Q: What does r2SCAN give for Co2In2Ga (Immm, orthorhombic)?
A: The reflectance (450 nm) is 47 %, the reflectance (550 nm) is 50 %, the reflectance (633 nm) is 51 % and the reflectance (650 nm) is 51 %.

Task: estimate the r2SCAN result for CrFe7 (Fm-3m, cubic).
Answer: reflectance (450 nm) 55 %, reflectance (550 nm) 59 %, reflectance (633 nm) 59 % and reflectance (650 nm) 60 %

Task: estimate the r2SCAN result for V4WMn5 (P4/mmm).
Answer: reflectance (450 nm) 48 %, reflectance (550 nm) 47 %, reflectance (633 nm) 49 % and reflectance (650 nm) 49 %

Task: estimate the r²SCAN+rVV10 result for AgInBi (Immm, orthorhombic).
Answer: reflectance (450 nm) 72 %, reflectance (550 nm) 77 %, reflectance (633 nm) 76 % and reflectance (650 nm) 77 %

Task: estimate the r2SCAN result for Rb2AgPbF6 (Fm-3m, cubic).
Answer: reflectance (450 nm) 1 %, reflectance (550 nm) 0.0 %, reflectance (633 nm) 19 % and reflectance (650 nm) 40 %

Q: What does r2SCAN give for Sc2ZrRh5Si2 (P4/mbm, tetragonal)?
A: The reflectance (450 nm) is 48 %, the reflectance (550 nm) is 45 %, the reflectance (633 nm) is 48 % and the reflectance (650 nm) is 49 %.

Task: estimate the r2SCAN result for CaMg2In3 (P6_3/mmc, hexagonal).
Answer: reflectance (450 nm) 76 %, reflectance (550 nm) 77 %, reflectance (633 nm) 80 % and reflectance (650 nm) 79 %

Task: estimate the r²SCAN+rVV10 result for K3Ga2As2 (Immm, orthorhombic).
Answer: reflectance (450 nm) 28 %, reflectance (550 nm) 30 %, reflectance (633 nm) 27 % and reflectance (650 nm) 27 %

Task: estimate the r2SCAN result for PdCu2Au9 (P4/mmm).
Answer: reflectance (450 nm) 48 %, reflectance (550 nm) 56 %, reflectance (633 nm) 66 % and reflectance (650 nm) 68 %

Task: estimate the r2SCAN result for CaCo3B2 (P6/mmm, hexagonal).
Answer: reflectance (450 nm) 42 %, reflectance (550 nm) 42 %, reflectance (633 nm) 48 % and reflectance (650 nm) 48 %

Task: estimate the r2SCAN result for Ru2VGe (P4/mmm, tetragonal).
Answer: reflectance (450 nm) 55 %, reflectance (550 nm) 59 %, reflectance (633 nm) 56 % and reflectance (650 nm) 56 %

Q: What does r2SCAN give for La2MgAu3Zn4 (P-4m2, tetragonal)?
A: The reflectance (450 nm) is 48 %, the reflectance (550 nm) is 59 %, the reflectance (633 nm) is 63 % and the reflectance (650 nm) is 65 %.

Q: What does r2SCAN give for EuGe2 (Cmmm, orthorhombic)?
A: The reflectance (450 nm) is 51 %, the reflectance (550 nm) is 54 %, the reflectance (633 nm) is 54 % and the reflectance (650 nm) is 56 %.

Task: estimate the r²SCAN+rVV10 result for Sr2GeAsP (P2_1/m, monoclinic).
Answer: reflectance (450 nm) 31 %, reflectance (550 nm) 35 %, reflectance (633 nm) 38 % and reflectance (650 nm) 39 %

Q: What does r2SCAN give for Y4GeN3 (P6_3/mmc, hexagonal)?
A: The reflectance (450 nm) is 28 %, the reflectance (550 nm) is 37 %, the reflectance (633 nm) is 44 % and the reflectance (650 nm) is 46 %.

Task: estimate the r2SCAN result for TaW5Mo2 (Pbam).
Answer: reflectance (450 nm) 53 %, reflectance (550 nm) 53 %, reflectance (633 nm) 58 % and reflectance (650 nm) 59 %